Simulation summary

crystal	space group	theory	static permittivity
CaSnC<sub>4</sub>N<sub>4</sub>S<sub>4</sub>	#5	PBEsol	34.3